We ran r²SCAN + T-matrix on C replacing O ($\mathrm{C_{O}}$) in monoclinic zirconium dioxide [P2$_1$/c] (threefold O site, charge -2) (remark: not checked against measurements; the defect's scattering is probably a little low; a charged defect's resonance can depend on the cell's size; the host's anharmonic force constants fit less well than usual) and found that its minimum resonant phonon-scattering frequency, sharp or broad, from the phase shifts δ(ω) is 8.8 THz.

We ran r²SCAN + T-matrix on As in an interstitial position ($\mathrm{As_{i}}$) in wurtzite aluminum nitride (charge -1) (remark: not checked against measurements; the defect's scattering is probably a little low; a charged defect's resonance can depend on the cell's size; rough, as an atom is too loosely held to be harmonic) and found that its minimum resonant phonon-scattering frequency, sharp or broad, from the phase shifts δ(ω) is 1.8 THz.

When Ni replacing In ($\mathrm{Ni_{In}}$) in zinc-blende indium(III) arsenide (neutral, 3 unpaired electrons) is calculated with PBEsol (partly with r²SCAN force constants) + T-matrix (remark: not checked against measurements; leaves out scattering by the defect's spin or reorientation; the change in the bonds probably reaches beyond the atoms calculated; from a small supercell, whose images affect the defect strongly; the host's gap nearly or wholly closes in this functional; sensitive to a small gap between the defect's levels), the minimum resonant phonon-scattering frequency, sharp or broad, from the phase shifts δ(ω) is 2.1 THz.

We ran r²SCAN + T-matrix on a substitutional Au atom ($\mathrm{Au_{Si}}$) in c-silicon (charge +1) (remark: not checked against measurements; rough, as its electronic state depends on the k-points; rough, as an atom is too loosely held to be harmonic; sensitive to a small gap between the defect's levels) and found that its minimum resonant phonon-scattering frequency, sharp or broad, from the phase shifts δ(ω) is 1.0 THz.

When Nb replacing Si ($\mathrm{Nb_{Si}}$) in 4H-silicon carbide (4H polytype, quasi-cubic (k) Si site, neutral, 1 unpaired electron) is calculated with r²SCAN + T-matrix (remark: not checked against measurements; leaves out scattering by the defect's spin or reorientation; rough, as its electronic state depends on the k-points; the force constants are rough), the minimum resonant phonon-scattering frequency, sharp or broad, from the phase shifts δ(ω) is 3.5 THz.

When B replacing In ($\mathrm{B_{In}}$) in c-indium(III) oxide (C2-symmetric In site, charge +2, B relaxed off the site) is calculated with r²SCAN + T-matrix (remark: not checked against measurements; the defect's scattering is probably a little low; a charged defect's resonance can depend on the cell's size), the minimum resonant phonon-scattering frequency, sharp or broad, from the phase shifts δ(ω) is 4.8 THz.

When Cd replacing Si ($\mathrm{Cd_{Si}}$) in beta-silicon nitride [P6$_3$/m] (charge -2) is calculated with PBEsol (partly with r²SCAN force constants) + T-matrix (remark: not checked against measurements; the defect's scattering is probably a little low; a charged defect's resonance can depend on the cell's size; this method makes the pure crystal's conductivity far too high), the minimum resonant phonon-scattering frequency, sharp or broad, from the phase shifts δ(ω) is 2.5 THz.

When Fe replacing Zn ($\mathrm{Fe_{Zn}}$) in indium gallium zinc oxide [R3m] (ordered model, charge +2, 4 unpaired electrons) is calculated with PBEsol (partly with r²SCAN force constants) + T-matrix (remark: not checked against measurements; the defect's scattering is probably a little low; a charged defect's resonance can depend on the cell's size; leaves out scattering by the defect's spin or reorientation; the real, disordered material conducts heat much less well), the minimum resonant phonon-scattering frequency, sharp or broad, from the phase shifts δ(ω) is 2.0 THz.

We ran r²SCAN + T-matrix on Zr on Ga's site in zinc-blende GaAs [F-43m] (neutral, 1 unpaired electron) (remark: not checked against measurements; leaves out scattering by the defect's spin or reorientation) and found that its minimum resonant phonon-scattering frequency, sharp or broad, from the phase shifts δ(ω) is 0.61 THz.

When H replacing O ($\mathrm{H_{O}}$) in alpha-beryllia (charge -1, H relaxed off the site, like an interstitial beside a vacancy) is calculated with r²SCAN + T-matrix (remark: not checked against measurements; the defect's scattering is probably a little low; a charged defect's resonance can depend on the cell's size), the minimum resonant phonon-scattering frequency, sharp or broad, from the phase shifts δ(ω) is 7.3 THz.

When Hf replacing Ge ($\mathrm{Hf_{Ge}}$) in rutile germania (neutral) is calculated with HSE06 (partly with r²SCAN force constants) + T-matrix (remark: not checked against measurements), the minimum resonant phonon-scattering frequency, sharp or broad, from the phase shifts δ(ω) is 2.1 THz.

When Sc on C's site in C [Fd-3m] (charge -1) is calculated with HSE06 (partly with r²SCAN force constants) + T-matrix (remark: not checked against measurements; from a small supercell, whose images affect the defect strongly), the minimum resonant phonon-scattering frequency, sharp or broad, from the phase shifts δ(ω) is 4.6 THz.